Computed values

* Mg2SSe (Fmmm): PET-MAD-S 1.6 (machine-learned potential) energy of formation -1.58 eV/atom
* rock-salt MgS: vdW-DF3-opt2 energy of formation -1.63 eV/atom; vs observed: formation enthalpy -334 kJ/mol (293 K)
* CdNi5 (P-62m): r²SCAN (remark: doubtful: it includes the strain energy of another functional's geometry) energy of formation 0.14 eV/atom
* Ti3Ni5 (Cmmm): GGA-PBEsol energy of formation -0.38 eV/atom
* HgAsP (R3m): RPA@r²SCAN (remark: doubtful: it includes the strain energy of another functional's geometry) energy of formation 0.05 eV/atom
* Ca2Co2O5 (P4/mmm): r²SCAN (remark: not the ground state) energy of formation -2.00 eV/atom
* Ni5Si (Cmmm), spins ferromagnetic: r²SCAN energy of formation -0.27 eV/atom
* Os2Al3Ga (C2): TPSS energy of formation -0.48 eV/atom
* Hf3Zr2SSe9 (P3m1): PET-OMat-S+D3(BJ) (machine-learned potential) energy of formation -1.38 eV/atom
* Hg4SSeTe2 (C2/m): r²SCAN (remark: doubtful) energy of formation -0.03 eV/atom
* ZrIr2Si2 (I4/mmm): RPA@r²SCAN (remark: doubtful: it includes the strain energy of another functional's geometry) energy of formation -0.90 eV/atom
* GeC (R3m): LDA (remark: doubtful: it includes the strain energy of another functional's geometry) energy of formation 0.45 eV/atom
* Pd6Mn5Fe (C2/m): GGA-PBEsol (remark: not the ground state; doubtful: the run may have ended in a false, metastable or unconverged electronic or spin state) energy of formation 0.03 eV/atom
* Hf2PdC (Cmcm): HSE energy of formation -0.88 eV/atom
* CdCrRh2 (P4/mmm): PET-OMat-S (machine-learned potential) energy of formation -0.09 eV/atom
* TaCo4Cu (F-43m): GGA-PBEsol energy of formation -0.10 eV/atom
* Y3BiO7 (Cmcm): r²SCAN energy of formation -3.04 eV/atom
* Zn3Se2Te (I-4m2): LAK energy of formation -0.79 eV/atom
* VRu7 (P-6m2): SevenNet-l3i5 (machine-learned potential) energy of formation -0.08 eV/atom
* Ti2CSb (P6_3/mmc): GGA-PBEsol energy of formation -0.79 eV/atom
* Cs4Ag2AsBi (Amm2): vdW-DF-cx (remark: doubtful: it includes the strain energy of another functional's geometry) energy of formation -0.37 eV/atom
* BaLaFeTaO6 (I-4): r²SCAN energy of formation -3.04 eV/atom
* Ga2AlSb2P (Imm2): r²SCAN energy of formation -0.33 eV/atom
* Mn2Ir4GaAl (P4/mmm): HSE energy of formation -0.69 eV/atom